Computed values

Co (P63/mmc), open step along [1-100] on the (0001) surface, unreconstructed, one layer high
functional: RPBE on rescaled PBEsol geometries
remark: the same calculation in r2SCAN+rVV10 missed its lab check
ratio of step energies (this one's per length to that of the close-packed steps (A and B in turn)): 1.10
step formation energy per length (extrapolated to an isolated step from terraces 2.5 to 6.1 Å wide): 169.1 meV/Å

CoSi2, open step along [11-2] on the (111) surface, fluorite structure, unreconstructed, one layer high
functional: LDA on rescaled PBEsol geometries
remark: the same calculation in r2SCAN+rVV10 missed its lab check
ratio of step energies (this one's per length to that of the B step (close-packed, with a triangular microfacet)): 1.18
step formation energy per length (extrapolated to an isolated step from terraces 5.6 to 13.1 Å wide): 213.5 meV/Å

W (Im-3m), step along the [01-1] direction, of the type produced by an offcut toward (111), on the (211)-oriented surface, single-layer height, without reconstruction
functional: GGA-PBEsol
remark: the same calculation in r2SCAN+rVV10 missed its lab check; not converged with the slab's thickness or the k-mesh; depends on the convention for the terraces' area, here their perpendicular projection
ratio of step energies (this one's per length to that of the step along [-111]): 1.33
step formation energy per length (extrapolated to an isolated step from terraces 6.4 to 14.6 Å wide): 99.0 meV/Å

Ni (Fm-3m), type A step (close-packed edge, {100}-type riser) between (111) terraces, single-layer height, without reconstruction
functional: r2SCAN+rVV10 on rescaled PBEsol geometries
remark: this method missed its lab check
ratio of step energies (this one's per length to that of the B step (close-packed, with a triangular microfacet)): 1.13
step formation energy per length (extrapolated to an isolated step from terraces 5.7 to 12.0 Å wide): 191.8 meV/Å